r2SCAN meta-GGA predicts that an In atom (bonded to 6 O at 2.04 to 2.44 Å) in low-density amorphous structure of InGaZnO<sub>4</sub> at 5.24 grams per cubic centimetre (defect-free, melt-quenched sample 4) (remark: such values missed their lab check, which had only other elements; a learned potential made the glass; the sign means little, as η is near 1) has a ¹¹⁵In NQCC (C_Q) of 336 MHz and a quadrupolar asymmetry parameter η<sub>Q</sub> of 0.91.